DFT results

Calculations on URhIn in P-62m ((0001) in-plane biaxial strain of +1%) with MACE-MPA-0 (machine-learned potential) yield a volume of 21.1 Å³ per atom. With WC, we obtain for TiAl3-type Pd3In in I4/mmm a density of states within about 0.2 eV of the Fermi level of 0.444 states/eV per atom and a mean Fermi velocity of 5.898 10⁵ m/s. With r2SCAN, we obtain for K6Fe2O5 in Cm a calculated band gap of 1.98 eV. Calculations on Sn3Zn3Se5Te in P3m1 with PBEsol yield a formation energy of -0.35 eV per atom.